Within DFT-r2SCAN, brittle cleavage along a (100) sheet of Mg solutes occupying Cu lattice sites in Cu in No. 225 (3.92 Mg per nm² or 1 per 4 primitive cells of the plane, neutral cell, cut between atomic planes 1.79 Å apart) (remark: not checked against measurements) is found to have a relaxed work of separation W_sep (both surfaces combined) of 3.03 J m⁻².

Decohesion between adjacent (111) planes in NiGa in No. 221 (cut between atomic planes 0.83 Å apart, with Ga outermost on one side and Ni on the other) was studied in DFT-r2SCAN (remark: not checked against measurements), where its relaxed work of separation W_sep in the 1×1 surface cell (both surfaces combined) equals 3.16 J m⁻², its unrelaxed cleavage energy (total for both faces) equals 3.67 J m⁻², its maximum traction under rigid separation equals 21.1 GPa, its opening displacement at peak traction equals 0.55 Å and its ideal work of separation per severed bond (no relaxation) equals 0.27 eV.

Brittle cleavage along a (111) sheet of P solutes occupying Rh lattice sites in Rh in No. 225 (4.0 P per nm² or 1 per 4 primitive cells of the plane, neutral cell, cut between atomic planes 2.19 Å apart) was studied in PBEsol on rescaled r²SCAN geometries (remark: not checked against measurements), where its relaxed work of separation W_sep (both surfaces combined) equals 4.07 J m⁻².

Brittle cleavage along a (111) sheet of Zr solutes occupying Ir lattice sites in Ir in No. 225 (3.91 Zr per nm² or 1 per 4 primitive cells of the plane, neutral cell, cut between atomic planes 2.22 Å apart) was studied in DFT-r2SCAN (remark: not checked against measurements), where its relaxed work of separation W_sep (both surfaces combined) equals 4.82 J m⁻².

Within DFT-r2SCAN, decohesion between adjacent (101) planes in TiSi in No. 62 (FeB-type structure, axes b < c < a, cut between atomic planes 0.38 Å apart, with Ti outermost on both sides) (remark: not checked against measurements; r2SCAN probably overstates the clean faces' magnetism) is found to have a relaxed work of separation W_sep in the 1×1 surface cell (both surfaces combined) of 4.59 J m⁻², an unrelaxed cleavage energy (total for both faces) of 5.17 J m⁻², a maximum traction under rigid separation of 31.8 GPa, an opening displacement at peak traction of 0.6 Å and an ideal work of separation per severed bond (no relaxation) of 1.20 eV.

Within r²SCAN+rVV10 on r²SCAN geometries, decohesion between adjacent (110) planes in TaAl3 in No. 139 (D022 structure, cut between atomic planes 1.36 Å apart, with Al outermost on one side and Ta and Al on the other) (remark: not checked against measurements) is found to have a relaxed work of separation W_sep in the 1×1 surface cell (both surfaces combined) of 4.65 J m⁻².